Formula, Symmetry, Theory, Average interband contribution to Im(ε) in the 800–2500 nm range
NbPd9In2, P4/mmm, r2SCAN, 42
Mg₂PtSi₂, "P4/mbm, #127", r2SCAN, 13
TiCrB, "C2/m, #12", r2SCAN, 33
LiSrMgSn₂, "I-4m2, #119", r2SCAN, 6.8